Simulation summary

CeHf3O8 (P-1), Hf vacancy, site 2i at 0.23 0.71 0.99 by r²SCAN with HSE06 band edges (remark: further charges may be stable) -> double donor level (2+/+) above E_v 0.47 eV, double donor level (2+/+) below E_c 3.45 eV, donor level (+/0) above E_v 1.42 eV, donor level (+/0) below E_c 2.50 eV, acceptor level (0/−) above E_v 1.67 eV, acceptor level (0/−) below E_c 2.25 eV
CuInSeS (I212121), (101) surface, ending in Cu over Se, from the bulk band edges by HSE06 -> E_vac − E_CBM 4.70 eV
SrY2Si3O10 (P-1), La on Sr's site, in the growth that favours it most by r²SCAN with HSE06 band edges (remark: further charges may be stable) -> formation energy with the Fermi level at midgap -0.72 eV
GaAlO3 (R-3c), substitutionally disordered alloy by r²SCAN -> mixing enthalpy ΔH_mix 11.6 meV atom⁻¹, ΔH_mix/[x(1 − x)] 0.116 eV per shared site, mass per unit volume 5.30 g cm⁻³, (V − V_Vegard)/V_Vegard 0.1 %
β-K2CO3 (C2/c), Ca_K, Wyckoff position 4a at (0, 0, 0), chemical potentials most favourable to the defect by r²SCAN with HSE06 band edges (remark: further charges may be stable) -> energy of formation for net charge +1 with the electron chemical potential at the VBM -2.72 eV, energy of formation for net charge -1 with the electron chemical potential at the VBM 8.14 eV
monoclinic Ca3Ru2O7 (P2/c), (001)-oriented surface, outermost layer O (out of CaO), subsurface Ca (out of CaO), O, RuO, CaO, RuO, O, CaO, CaO and O by r²SCAN -> shift of the outer O atoms toward the vacuum, relative to the slab midplane -0.04 Å
γ′-Cu3Al, (010)-oriented surface, outermost layer half a plane of Cu, subsurface CuAl by r²SCAN -> shift of the outer Cu atoms toward the vacuum, relative to the slab midplane -0.18 Å
SiO2 (C2221), interstitial Li, in the growth that favours it most by r²SCAN with HSE06 band edges (remark: further charges may be stable) -> formation energy with the Fermi level at midgap -0.24 eV